When Al-site Y at an a+c mixed threading dislocation (TMD) in aluminum nitride (AlN) (P63mc, #186) (b = 1/3⟨11-23⟩, line direction [0001], slip plane (1-100), lowest-energy core found, one defect every 10.0 Å along the line) is calculated with r²SCAN, the d_NN(Y), bulk, q = 0 is 2.16 Å, the q_Löwdin(Y), bulk, defect charge 0 is 1.02 e and the relaxation volume in the bulk, charge state 0 is 12.7 Å3.